DFT results

According to WC, the (110) GaAlAu surface (space group F-43m, #216) (8.5 Å thick film) has a work function of 4.67 eV.

According to r²SCAN, the (001) PtRuGeSi surface (space group P21, #4) (14.8 Å thick film) has a work function of 4.43 eV.

At the PBEsol+D3 level, an ultrathin sheet of Ge2SSe3 (remark: doubtful) shows a work function of 5.38 eV.

According to GGA-PBE, the (11-20) surface of CoPtSi4 (space group R-3m) (3.9 Å film) has a work function of 4.72 eV.

According to DFT-LDA, the (010) NiFeB2 surface (space group Pmn21, #31) (5.1 Å thick film) has a work function of 4.86 eV.

At the vdW-DF-C09 level, the (100) surface of ZrMoTe8 (space group P422) (12.9 Å film) shows a work function of 4.89 eV.

Experimentally, SiC (alpha, P63mc) has a work function of 4.6 eV (300 K). At the GGA-PBE level, a (10-10) slab of silicon carbide (SiC) (space group P63/mmc, #194) (7.4 Å thick film) shows a work function of 5.99 eV.

In experiments on NiSi (Pnma), the work function is 4.82 eV. According to GGA-PBEsol, a (001) slab of nickel monosilicide (NiSi) (space group Pmmn, #59) (14.0 Å thick film) has a work function of 4.60 eV.

According to GGA-PBE, the (001) NaCl-type scandium monosulfide surface (7.7 Å thick film) has a work function of 2.84 eV.

At the GGA-PBEsol level, the (10-10) Mg2Ba surface (space group P63/mmc, #194) (11.4 Å thick film) shows a work function of 2.47 eV.

At the r²SCAN level, the (010) surface of CoPtGeSi (space group Pmc21) (18.1 Å film) shows a work function of 4.66 eV.

According to GGA-PBEsol, a (0001) film of Sb (about 7 Å thick) (remark: doubtful) has a work function of 4.32 eV.

At the GGA-PBE level, the (100) surface of PtAu5 (space group C2/m) (21.2 Å film) shows a work function of 5.19 eV.

At the rSCAN level, the (11-20) AlB2P2Sb surface (space group P3m1, #156) (5.4 Å thick film) shows a work function of 5.02 eV.

According to GGA-PBEsol, the (110) surface of TiNbGe4 (space group F222) (4.3 Å film) has a work function of 4.42 eV.

According to revPBE, the (0001) D019 InTi3 surface (space group P63/mmc, #194) (7.1 Å thick film) has a work function of 3.69 eV.